How well do first-principles methods describe Na2WTe4O12 (C2/c)?

Density: calculated: r2SCAN meta-GGA 5.67 g/cm³; r2SCAN+rVV10 5.85 g/cm³ | measured: 5.66 g/cm³ (X-ray density, X-ray diffraction)